First-principles data

crystal & space group & method & result \\
\hline
Ba2GeAs2P2 & I212121 & DFT-r2SCAN & volume per atom 28.4 Å³/atom \\
Al1 Li1 N8 Si3 W2 & Cm, #8 & DFT-r2SCAN & ΔH$_f$ -1.13 eV atom⁻¹ \\